First-principles data

clean (-111)-oriented monoclinic ZrO2 surface, surface Zr atom (bonded to 6 O, and to N of the adsorbate; 1.3 Å below the adsorbate-free surface's top heavy atom; one of 2 alike) beside reacted SiMe3(NHSiMe3) (split into C3H9Si (on O) and C3H10NSi (on Zr)), areal coverage of 0.75 per square nanometer by HSE06 ΔSCF on r2SCAN+rVV10 geometries (remark: its lab check passed, but had no case like this; other products may be lower; less sure for a transition metal in a compound) => core-level Zr 3d5/2 binding-energy shift (relative to the substrate's own line) -0.06 eV